DFT results

crystal & space group & theory & result \\
\hline
cadmium monosulfide (CdS) & Pmmn & r²SCAN+rVV10 & average net Bader charge per Cd atom 0.94 e; average net Bader charge per S atom -0.94 e \\
scandium niobium oxide (Sc$_{11}$Nb$_{3}$O$_{24}$) & P1 & r²SCAN & average net Bader charge per Sc atom 2.12 e; average net Bader charge per Nb atom 2.89 e; average net Bader charge per O atom -1.33 e \\
Rb2WF6 & P-3m1 & r²SCAN+U & average net Bader charge per Rb atom 0.93 e; average net Bader charge per W atom 2.72 e; average net Bader charge per F atom -0.76 e \\
strontium platinum antimonide (SrPtSb) & P$\bar{6}$m2 & r²SCAN+rVV10 & average net Bader charge per Sr atom 1.46 e; average net Bader charge per Pt atom -1.21 e; average net Bader charge per Sb atom -0.24 e \\
C26H30Cl2F2N4O2Pd & P-1 & r²SCAN+rVV10 & average net Bader charge per F atom -0.69 e \\
KAl(BH$_{4}$)$_{4}$ & Fddd & r²SCAN & average net Bader charge per K atom 0.89 e; average net Bader charge per Al atom 2.46 e; average net Bader charge per B atom 1.80 e; average net Bader charge per H atom -0.66 e \\
FrVOF$_{3}$ & Pbam & r²SCAN+U & average net Bader charge per Fr atom 0.95 e; average net Bader charge per V atom 2.24 e; average net Bader charge per O atom -0.89 e; average net Bader charge per F atom -0.76 e \\
sodium barium silver hydride (NaBaAgH$_{4}$) & P3m1 & r²SCAN & average net Bader charge per Na atom 0.83 e; average net Bader charge per Ba atom 1.45 e; average net Bader charge per Ag atom -0.06 e; average net Bader charge per H atom -0.56 e \\
Pr-Ni-Pb compound Pr$_{5}$NiPb$_{3}$ & P6$_{3}$/mcm & r²SCAN & average net Bader charge per Pr atom 1.32 e; average net Bader charge per Ni atom -1.35 e; average net Bader charge per Pb atom -1.75 e \\
Ra2CdWO6 & Fm-3m & r²SCAN & average net Bader charge per Ra atom 1.65 e; average net Bader charge per Cd atom 1.34 e; average net Bader charge per W atom 3.10 e; average net Bader charge per O atom -1.29 e \\
BaIrSnGe & P4/nmm & r²SCAN & average net Bader charge per Ba atom 1.28 e; average net Bader charge per Ir atom -0.78 e; average net Bader charge per Sn atom -0.46 e; average net Bader charge per Ge atom -0.03 e \\
C$_{18}$H$_{22}$Cl$_{4}$N$_{10}$O$_{3}$Re$_{2}$ & C2/m & r²SCAN+rVV10 & average net Bader charge per Re atom 2.32 e; average net Bader charge per C atom 0.40 e; average net Bader charge per O atom -0.93 e; average net Bader charge per N atom -0.93 e; average net Bader charge per H atom 0.13 e; average net Bader charge per Cl atom -0.63 e \\
titanium rhodium carbide (Ti$_{3}$RhC$_{2}$) & P6$_{3}$/mmc & r²SCAN & average net Bader charge per Ti atom 1.65 e; average net Bader charge per Rh atom -1.14 e; average net Bader charge per C atom -1.90 e \\
NbGeSb & P4/nmm & r²SCAN & average net Bader charge per Nb atom 0.97 e; average net Bader charge per Ge atom -0.44 e; average net Bader charge per Sb atom -0.53 e \\
BaSr2AsN & P4/mmm & r²SCAN+rVV10 & average net Bader charge per Ba atom 1.24 e; average net Bader charge per Sr atom 1.38 e; average net Bader charge per As atom -2.02 e; average net Bader charge per N atom -1.98 e \\
zirconium aluminum nitride (Zr$_{2}$AlN) & R$\bar{3}$m & r²SCAN & average net Bader charge per Zr atom 1.47 e; average net Bader charge per Al atom -1.00 e; average net Bader charge per N atom -1.94 e \\
LaHCl2 & R3m & r²SCAN+rVV10 & average net Bader charge per La atom 2.01 e; average net Bader charge per H atom -0.59 e; average net Bader charge per Cl atom -0.71 e \\
calcium magnesium vanadium fluoride (CaMg$_{2}$VF$_{8}$) & Cmmm & r²SCAN+U & average net Bader charge per Ca atom 1.67 e; average net Bader charge per Mg atom 1.80 e; average net Bader charge per V atom 1.63 e; average net Bader charge per F atom -0.86 e \\
Ca3Y9Al18CrSiO48 & No. 1 & r²SCAN+U & average net Bader charge per Ca atom 1.60 e; average net Bader charge per Y atom 2.26 e; average net Bader charge per Al atom 2.57 e; average net Bader charge per Cr atom 2.26 e; average net Bader charge per Si atom 3.30 e; average net Bader charge per O atom -1.60 e \\
Sr-La-Ni compound SrLa$_{2}$Ni & C2/m & r²SCAN & average net Bader charge per Sr atom 0.39 e; average net Bader charge per La atom 0.59 e; average net Bader charge per Ni atom -1.57 e \\
scandium iron boride (Sc$_{3}$FeB$_{7}$) & Cmcm & r²SCAN & average net Bader charge per Sc atom 1.59 e; average net Bader charge per Fe atom 0.37 e; average net Bader charge per B atom -0.74 e \\
Hf2Pd6Au & C2/m & r²SCAN & average net Bader charge per Hf atom 1.85 e; average net Bader charge per Pd atom -0.50 e; average net Bader charge per Au atom -0.69 e \\
Sr-In-Sn compound SrIn$_{2}$Sn$_{3}$ & C2/c & r²SCAN & average net Bader charge per Sr atom 1.32 e; average net Bader charge per In atom -0.12 e; average net Bader charge per Sn atom -0.36 e \\
MgCoFe4O8 & R3m & r²SCAN+U & average net Bader charge per Mg atom 1.75 e; average net Bader charge per Co atom 1.37 e; average net Bader charge per Fe atom 1.89 e; average net Bader charge per O atom -1.33 e \\
Sr2GdO4 & Pbam & r²SCAN & average net Bader charge per Sr atom 1.57 e; average net Bader charge per Gd atom 2.12 e; average net Bader charge per O atom -1.32 e \\
BaCaZn3 & Cmcm & r²SCAN & average net Bader charge per Ba atom 1.16 e; average net Bader charge per Ca atom 1.31 e; average net Bader charge per Zn atom -0.82 e \\
huntite-type ytterbium aluminium borate & - & r²SCAN & average net Bader charge per Yb atom 2.25 e; average net Bader charge per Al atom 2.61 e; average net Bader charge per B atom 2.43 e; average net Bader charge per O atom -1.65 e \\
sodium silver uranium selenide (NaAgUSe$_{3}$) & Cmcm & r²SCAN+rVV10 & average net Bader charge per Na atom 0.88 e; average net Bader charge per Ag atom 0.12 e; average net Bader charge per U atom 1.96 e; average net Bader charge per Se atom -0.99 e \\
SrNiBi2 & P4/nmm & r²SCAN+rVV10 & average net Bader charge per Sr atom 1.36 e; average net Bader charge per Ni atom -0.29 e; average net Bader charge per Bi atom -0.54 e \\
Zr2IrPd & P21/m & r²SCAN & average net Bader charge per Zr atom 1.67 e; average net Bader charge per Ir atom -2.00 e; average net Bader charge per Pd atom -1.34 e \\
lanthanum scandium gold germanide (La$_{2}$ScAu$_{3}$Ge$_{4}$) & P$\bar{4}$m2 & r²SCAN & average net Bader charge per La atom 1.62 e; average net Bader charge per Sc atom 1.50 e; average net Bader charge per Au atom -1.05 e; average net Bader charge per Ge atom -0.39 e \\
barium indium gallium germanide (Ba$_{2}$In$_{3}$Ga$_{4}$Ge) & P$\bar{4}$m2 & r²SCAN & average net Bader charge per Ba atom 1.26 e; average net Bader charge per In atom -0.21 e; average net Bader charge per Ga atom -0.33 e; average net Bader charge per Ge atom -0.56 e \\